Calculated properties

BiSbSeTe2, two-dimensional crystal, under an in-plane biaxial strain of -1.5% | PBEsol (remark: doubtful) | E_vac − E_VBM 5.06 eV
GaTe, two-dimensional crystal | PBE | E_vac − E_VBM 5.31 eV
Bi2Se3, two-dimensional crystal | revPBE+D3(BJ) | E_vac − E_VBM 5.84 eV
ordered InTe0.5Se0.375S0.125, two-dimensional crystal, under an in-plane biaxial strain of +0.75% | PBE0@PBE (remark: doubtful) | E_vac − E_VBM 6.09 eV
ordered Hf0.5Zr0.5SSe, two-dimensional crystal | HSEsol | E_vac − E_VBM 6.37 eV
Sc2Se2Te, two-dimensional crystal | LDA | E_vac − E_VBM 5.72 eV
SnMg2Se6S, two-dimensional crystal | PBE+D3(BJ) (remark: doubtful) | E_vac − E_VBM 6.21 eV
ordered SnS0.5Se1.5, two-dimensional crystal | PBEsol (remark: doubtful) | E_vac − E_VBM 5.99 eV
ordered PbS0.5Se0.5, two-dimensional crystal, in-plane uniaxial ε = +1%, ⊥ shortest lattice translation | LDA (remark: doubtful) | E_vac − E_VBM 4.68 eV
MnBi2Se4, sheet | PBEsol | E_vac − E_VBM 5.10 eV
SnZrS2Se2, two-dimensional crystal, under an in-plane biaxial strain of +3% | PBE | E_vac − E_VBM 6.08 eV
ordered VSe1.5Te0.5, two-dimensional crystal | HSE06 (remark: doubtful) | E_vac − E_VBM 5.40 eV
SnGeS4, sheet, -2% uniaxial strain in its plane, at right angles to a shortest lattice vector | WC | E_vac − E_VBM 6.83 eV
WMoSe4, sheet | PBEsol | E_vac − E_VBM 5.26 eV
As, two-dimensional crystal | rev-vdW-DF2 | E_vac − E_VBM 4.62 eV
Pb2ZnO3, two-dimensional crystal, at the lattice parameters of ZnSn2O3 | PBE | E_vac − E_VBM 3.99 eV